Simulation summary

formula & space group & system & theory & remark & result \\
\hline
CH$_3$N adsorbed on the N-terminated (10$\bar{1}$1) surface of ε-TaN & - & - & r²SCAN+rVV10//rev-vdW-DF2 & the same calculation in rev-vdW-DF2 missed its lab check & formation energy taking CH$_4$(g), NH$_3$(g) and H$_2$(g) as reference states -0.75 eV \\
intermetallic NiAl & Pm$\bar{3}$m, no. 221 & brittle cleavage parallel to the (310) crystallographic plane, nickel and aluminum in the top layer of each fracture surface, split between planes spaced 0.90 Å apart & r2SCAN & not checked against measurements; r2SCAN probably overstates the clean faces' magnetism & work of cleavage into two relaxed (1×1) surfaces 4.74 J/m²; unrelaxed work of separation (both surfaces combined) 4.99 J/m²; maximum traction under rigid separation 28.5 GPa; displacement jump at peak traction 0.67 angstrom; unrelaxed cleavage energy per broken bond 0.40 eV \\
zinc- and hafnium-codoped wurtzite Al$_{0.75}$Sc$_{0.25}$N, with 2.08% and 2.08% of cation sites occupied, respectively & - & fully relaxed, single Al$_{34}$Sc$_{12}$HfZnN$_{48}$ SQS & r²SCAN+rVV10 & - & longitudinal sound velocity v$_{33}$^D 8.98 km/s \\
an O vacancy near the interface of amorphous SiO2 on amorphous InGaZnO4 & - & 4.1 Å into the amorphous SiO2 from interface 1, at a site bonded to 2 Si & HSE06 & one site in one model & total spin magnetisation in charge state +2 0.00 μ_B; shortest Si-Si distance across the vacancy in charge state +2 5.17 angstrom \\
Cr on Mo's site in free-standing monolayer 2H-MoTe2 & - & - & r²SCAN+rVV10 & such values missed their lab check & (+/0) level relative to the valence band maximum -0.18 eV; (+/0) level's depth below the conduction band minimum 1.36 eV; (+1/0) charge transition level relative to the vacuum level -5.26 eV; (0/-) level relative to the valence band maximum 1.00 eV; (0/-) level's depth below the conduction band minimum 0.18 eV; (0/-1) charge transition level relative to the vacuum level -4.08 eV \\
freestanding HfO$_2$ membrane with (100) faces and 6 cation layers, derived from the centrosymmetric Pbcn polymorph & - & indexed with a = 4.9 Å, b = 5.7 Å, c = 5.2 Å, 1 × (O → NH) per 30 Å² on each surface & r²SCAN+rVV10 & not checked against measurements & average surface M–N_4c bond length 2.17 angstrom; average Bader charge of 4-fold coordinated surface N -1.74 e; average surface M–O_2c bond length 1.99 angstrom; average Bader charge of 2-fold coordinated surface O -1.24 e; average surface M–O_3c bond length 2.12 angstrom; average Bader charge of 3-fold coordinated surface O -1.35 e \\
Pca2_1 ZrO$_2$ (011) slab in vacuum (8 cation layers) & - & polar axis [001], H$_2$O-covered surfaces (4 H$_2$O/38 Å² each) & LDA on r²SCAN+rVV10 geometries & not checked against measurements & E(parent bulk) − E(monoclinic P21/c bulk) 40.1 meV per cation \\
non-crystalline In–Ga–Zn oxide with [In]:[Ga]:[Zn] = 1:3:2 & - & H atom (neighbours Ga at 1.63 Å (which has 3 O), Zn at 1.71 Å (3 O); nearest O at 2.50 and 2.77 Å; H at 2.27 Å) at an O vacancy holding two H (charge 0; as two H on metals; the missing O was bonded to 2 Ga and 1 Zn; nearest metals Ga at 1.9 Å, Ga at 2.0 Å, Zn at 2.2 Å, Ga at 3.1 Å and Ga at 3.2 Å) & LAK on r²SCAN geometries & such values missed their lab check, which had only other elements; a learned potential made the glass & electric quadrupole coupling constant C_Q of the ²H nucleus 0.097 MHz; η (EFG) 0.11 \\
O-covered Mo(110) (0.50 ML, threefold sites, 2×1) & - & surface Mo atom (bonded to 2 O, H and 10 Mo; 1.1 Å below the adsorbate-free surface's top heavy atom; one of 3 alike) beside reacted trisilylamine (split into H6NSi3 (on Mo and O) and 3 × H (on Mo)), surface coverage 0.89 nm⁻² & PBEsol ΔSCF on r²SCAN+rVV10 geometries & its lab check passed, but had no case like this; other products may be lower & Mo 3d5/2 core-level binding energy (CLBE, Fermi-level reference, aligned to one measured peak) 228.25 eV; ΔE$_B$(Mo 3d5/2) relative to the substrate line 0.35 eV \\
aqueous cleavage of the Si-H bond of Si(OSiH3)3-H (a cluster model of silicon's native oxide) by water (helped by ethylenediamine) & - & 3 extra explicit H2O, [etchant] = 1 M, associative pathway & r²SCAN-D4/SMD//B3LYP-D4 & this method missed its lab check & Gibbs free energy barrier at 25 °C (largest rise from the reactants or any preceding minimum) 45.4 kJ/mol; log10 of the per-bond transition state theory rate in s⁻¹ at 25 °C in 1 M etchant 4.8 \\
the reaction MoF* + H* → Mo* + HF* on Si-terminated tetragonal MoSi2(112) & - & - & r²SCAN+rVV10//rev-vdW-DF2 & the same calculation in rev-vdW-DF2 missed its lab check; the saddle is only one stage's, and another may be higher; DFT didn't follow the whole path; the top lies below the separated reactants or products & energy barrier measured from the isolated adsorbed reactants 2.16 eV \\
cobalt silicide (CoSi$_2$) & Fm$\bar{3}$m, no. 225 & freestanding 1.13-nm-thick (110)-oriented thin film, 6 atomic layers thick, top surface covered by an ordered fluorine overlayer at 5 atoms nm⁻² & r2SCAN & - & vertical distance of fluorine above the slab's uppermost atom 1.52 angstrom; d$_{min}$(F_ads–Si) 1.64 angstrom \\
gaseous AlH2Et & - & name: ethyldihydridoaluminium & binary-encounter-Bethe (BEB) theory on Hartree-Fock orbitals with an ωB97M-V threshold & not checked against measurements & 70 eV total electron ionisation (EI) cross-section 9.68 Å²; 100 eV total electron ionisation (EI) cross-section 9.15 Å²; 200 eV total electron ionisation (EI) cross-section 6.95 Å²; 500 eV total electron ionisation (EI) cross-section 3.94 Å²; 1000 eV total electron ionisation (EI) cross-section 2.35 Å² \\
non-crystalline InGaZnO$_4$ formed by cooling at 270 kelvin per picosecond & - & O atom (bonded to 2 In and 1 Ga; 3.77 Å from the defect) at interstitial H (charge -1; as H on metal; nearest metals Zn at 1.6 Å, In at 1.8 Å, Ga at 2.5 Å, Zn at 3.0 Å and In at 3.2 Å) & r2SCAN & such values missed their lab check; a learned potential made the glass; usually not the lowest form at this charge & ¹⁷O quadrupolar coupling constant C_Q 4.43 MHz; η (EFG) 0.69 \\
O interstitial in 1:4:1 (In:Ga:Zn) amorphous In-Ga-Zn oxide & - & at a site where it rests at charge 0 as a peroxide ion, with O bonded to Ga at 1.91 Å, Zn at 1.94 Å, and O bonded to Ga at 1.86 Å, In at 2.26 Å & r2SCAN & a learned potential made the glass; not checked against measurements, and a related check on crystals missed; the RPA puts such levels lower in energy; one site in one model; includes a lasting rearrangement of the glass & (0/2-) level's depth below the conduction band minimum 1.08 eV \\
bixbyite-structure In$_2$O$_3$(111) fluorinated to 3.4 F per nm² & - & reaction In(acac)* + F* + Hacac(g) → In(acac)2* + HF(g) at a top In atom (originally bonded to 3 O and 3 F), A = 1.78 nm² per surface cell & ωB97M-V//r²SCAN+rVV10 & not checked against measurements; a state may be metastable & ΔE of ligand uptake 0.08 eV \\
magnesium oxide (MgO) & Fm$\bar{3}$m, no. 225 & glide on (110) with slip vector 1/2[1$\bar{1}$0], in-plane biaxial strain of −2% (negative = compressive) & r2SCAN & - & slip vector magnitude 2.913 angstrom \\
ligand-exchange reaction CpNi(allyl) + AlH(CH$_3$)$_2$ → CpNiH + Al(CH$_2$CHCH$_2$)(CH$_3$)$_2$ in the gas phase & - & - & ωB97X-D3(BJ) & - & r(Ni–H) for the bond formed in the first product 1.54 angstrom; Mayer bond order (MBO) of the newly formed Ni–H bond in the first product 0.97; Hirshfeld charge of Ni in the first product 0.21 e; r(Al–C) for the bond formed in the second product 2.00 angstrom; second-product Mayer bond order for the newly created Al–C bond 1.48; Al Hirshfeld charge (product 2) 0.49 e \\
gas-phase bond fission of RuF$_2$ yielding RuF + F & - & - & B2GP-PLYP-D3(BJ)//ωB97X-D3(BJ) & not checked against measurements & bond dissociation energy at 0 K 5.19 eV \\
platinum silicide (Pt$_2$Si) & I4/mmm, no. 139 & 0.2 at% Pt above stoichiometry & PBEsol + dilute-defect thermodynamics & the same calculation in r2SCAN missed its lab check on diffusion in compounds & effective activation energy of Pt vacancy diffusion along the c axis at 300 °C (formation + migration) 3.78 eV; effective diffusion activation energy, interstitial Pt, c direction, 300 °C, including formation and migration contributions 2.89 eV \\
non-crystalline In–Ga–Zn oxide with [In]:[Ga]:[Zn] = 1:2:1 & - & O atom (bonded to 2 In and 1 Ga; 2.89 Å from the defect) at an O vacancy holding one H (charge -1; as H on metal; the missing O was bonded to 2 In and 1 Ga; nearest metals Ga at 1.6 Å, In at 1.9 Å, In at 2.3 Å, In at 3.2 Å and Zn at 3.3 Å) & LAK on r²SCAN geometries & such values missed their lab check; a learned potential made the glass; metals trap two of the electrons, and in HSE06 such forms are almost never as stable as charge +1 & ¹⁷O quadrupolar coupling constant C_Q 4.92 MHz \\
RuO$_4$ on Ru(0001) bearing a (2×2) quarter layer of O at hcp sites & - & 0.99 intact molecules per nm² & r²SCAN+rVV10 & not checked against measurements; partly dissociated, with a bond stretched by over 18%; at best metastable, as a reacted form is lower in r2SCAN+rVV10 & E$_{slab}$+ads − E$_{slab}$ − E$_{ads}$,free -3.77 eV \\
reaction Mo(N(CH3)2)2* → Mo(N(CH3)2)* + N(CH3)2* on Mo/N-terminated β-Mo2N(001) & - & - & harmonic transition-state theory on optB88-vdW//rev-vdW-DF2 & the same calculation in rev-vdW-DF2 missed its lab check on barriers; the saddle has no imaginary mode on a rigid slab; an earlier saddle may be higher & decadic logarithm of the forward rate coefficient in s⁻¹ at 200 °C 0.9; decadic logarithm of the forward rate coefficient in s⁻¹ at 300 °C 3.0; decadic logarithm of the forward rate coefficient in s⁻¹ at 400 °C 4.5; log10 k$_b$ (s⁻¹ per site, unit coverages) at 300 °C 11.0 \\
trimethyl(pyrrolidino)silane adsorbed on Si(100)-(2×1), with one H on each dimer atom & - & 0.85 intact molecules per nm² & RPBE-D3//r²SCAN+rVV10 & not checked against measurements & E$_{slab}$+ads − E$_{slab}$ − E$_{ads}$,free -0.51 eV \\
gaseous SiCl2(PH3) & - & name: dichloro(phosphine)silicon & ωB97M-V//ωB97X-D3(BJ) & - & Si 3p weight in the excess-electron MO of the fragmented anion 78 %; Cl 3p weight in the excess-electron MO of the fragmented anion 12 %; square root of the mean-square radius of the fragmented anion's excess-electron orbital 2.1 angstrom \\
reaction Ta(CH3O)5(g) + 2 SiH4(g) → TaSi2(s) + 5 CO(g) + 23/2 H2(g) & - & - & ωB97M(2) with measured sublimation enthalpies and rev-vdW-DF2's formation energy of the solid & the same calculation in ωB97M-V missed its lab check & 298 K reaction enthalpy 7.19 eV \\
Si–Si bond oxidation in Si(SiH$_3$)$_2$(OH)-SiH$_3$ (Si cluster model) by aqueous HO$_2$⁻ & - & 4 extra explicit H2O, [etchant] = 1 M, multistep oxidation pathway & ωB97M-V/C-PCM//B3LYP-D4 & this method missed its lab check; the change with temperature is unreliable & log10 of the per-bond transition state theory rate in s⁻¹ at 80 °C in 1 M etchant 7.5 \\
amorphous Ta2O5 with 4.7 OH per nm² & - & tricarbonyl(trimethylenemethane)ruthenium adsorbed on a full inhibitor layer of (dimethylamino)trimethylsilane (bound by SiMe3(NMe2) + H* → SiC3H9* + C2H7N; 3.9 per nm²), 1.27 nm² cell, gas at 10 Pa & transition-state theory on HSE06-D3(BJ)//r²SCAN+rVV10 & not checked against measurements; one patch of a glass that a learned potential made; the slab has a lower form; with estimated vibrations & log10 θ$_{eq}$ of the intact molecule at 250 °C, neglecting reactions -9.0 \\
amorphous MoO3 with 4.1 OH per nm² (a model of molybdenum's native oxide) & - & reaction MoCl5 → MoCl4* + Cl* at a full inhibitor layer of butanethiol (bound by BuSH + OH* → C4H9S* + H2O; 4.1 per nm²), less one molecule per cell,, 1.46 nm² cell & HSE06-D3(BJ)//r²SCAN+rVV10 & not checked against measurements; a structure isn't fully relaxed; from a constrained structure, not a true saddle; its electronic state is in doubt; may be too low, as electrons probably enter the slab's coarsely sampled conduction band; one patch of a glass that a learned potential made & E$_{TS}$ relative to the separated reactants -0.17 eV; energy barrier with respect to the adsorbed state 0.95 eV; ΔE‡ shift of the TS level by the inhibitor (inhibited − uninhibited, best site on each) 0.26 eV \\
non-crystalline In–Ga–Zn oxide with [In]:[Ga]:[Zn] = 10:1:1 & - & O atom (neighbours Ga at 1.86 Å (which has 4 O), In at 2.06 Å (5 O), In at 2.17 Å (3 O); 3.22 Å from the defect) at an O vacancy (charge 0; the missing O was bonded to 3 In; nearest metals In at 1.4 Å, In at 2.1 Å, In at 2.2 Å, In at 3.2 Å and In at 3.6 Å) & r²SCAN with a full core hole & such values missed their lab check; a learned potential made the glass & O K-edge XANES onset shift (same atom, with defect minus without) -0.61 eV; defect-induced shift of the same atom's O K-edge absorption centroid -0.17 eV \\
cation-anion co-doped HfO$_2$ (Ta on 6.25% of metal sites, N on 3.12% of anion sites) in the antipolar orthorhombic Pbca phase & - & fully relaxed, single Hf$_{30}$Ta$_2$O$_{62}$N$_2$ SQS & r²SCAN+rVV10 & not checked against measurements & shortest pseudocubic lattice parameter 4.985 angstrom; b$_{pc}$ (a$_{pc}$ ≤ b$_{pc}$ ≤ c$_{pc}$) 5.046 angstrom; longest pseudocubic lattice parameter 5.212 angstrom \\
intermetallic Al$_3$Zr & I4/mmm, no. 139 & random vacancies on the Zr sublattice, D023 phase, concentration of 48% on the Zr sublattice, or 12.0 per 100 total lattice sites & r²SCAN on PBEsol geometries & a cell changed shape, which a film might not allow & DOS at E$_F$ 0.36 states/(eV atom) \\